Formula & Space group & Functional & Remark & ΔE_mix vs. I4/m CaPb₄Te₅ and I4/m CaPb₄Se₅ [meV per atom] \\
\hline
CaPb4Te2Se3 & Cm & SG4 & doubtful: it includes the strain energy of another functional's geometry & 21.15 \\